DFT results

Compound  Symmetry  Theory  Result
tetragonal IrMo2B2  P4/mbm, tetragonal  r2SCAN  mean absorption cross section per unit volume of a small sphere in water at wavelengths from 700 to 1350 nm 3.5 μm² per μm³; mean absorption cross section per unit volume of a small sphere in water at wavelengths from 400 to 700 nm 7.8 μm² per μm³
orthorhombic Be2Na2AsP  Pmma, orthorhombic  r2SCAN  density ρ 2.63 g/cc; crystal binding energy relative to isolated atoms 3.23 eV/atom